Crystal	Symmetry	Case	Method	Remark	Result
TiCuAl2	P1	-	HSE06	-	electronic DOS in a window of about ±0.4 eV centered on the Fermi energy 0.489 states/eV per atom
ordered Ba0.75Sr0.25CaSn	Pm, #6	-	PET-MAD-S 1.6 (machine-learned potential)	-	V/N 37.3 Å³ per atom
Pd6Ga8Al	R-3	(0001) surface, 10.3 Å film	PBEsol	-	workfunction 4.39 eV
Au3VSe4	P-43m, #215	neutral gold vacancy (Vac_Au), 32-atom cell	r2SCAN	-	mean radial shift ⟨Δr⟩ of the defect's first neighbours (negative if inward) -0.259 Å; largest host-atom relaxation distance 0.260 Å
TlCrC2O6	R-3, #148	neutral interstitial chromium (Cr_i), 30-atom cell, from the pure elements	HSE06	-	formation energy 1.94 eV
Ti5Ni3	P4/mmm, #123	(110) slab, 10.5 Å film	HSE06	doubtful: it includes the strain energy of another functional's geometry	surface formation energy 1.95 J/m^2
Ga14SiAl5B5As25	Cm, #8	-	HSE06	-	calculated largest energy gap near the Fermi level 1.267 eV; calculated occupied-unoccupied gap 0.000 eV
Sc4BiTe3	Pmmm	-	r2SCAN	-	V/N 26.0 Å³ per atom
Fe2Ir3	R-3m, #166	-	PBEsol	-	lowest zone-center optical phonon frequency (negative if imaginary) 63.54 cm-1
GaAl3B2As6	P3m1	-	r²SCAN+D3(BJ)	-	calculated largest energy gap near the Fermi level 0.480 eV; calculated occupied-unoccupied gap 0.480 eV
Co2Cu5	C2/m	(100) surface, 12.3 Å film	optPBE-vdW	-	net spin moment 0.43 μB per atom
HfTaGaC	P-3m1, #164	germanium replacing gallium (Ge_Ga), 1 in 8	PBEsol	-	electronic DOS in a window of about ±0.4 eV centered on the Fermi energy 0.317 states/eV per atom